Task: estimate the r2SCAN result for Au2InSb in Pm (remark: doubtful: it includes the strain energy of another functional's geometry).
Answer: energy of mixing from AuSb and AuIn in the P21/m structure 6.895 meV/atom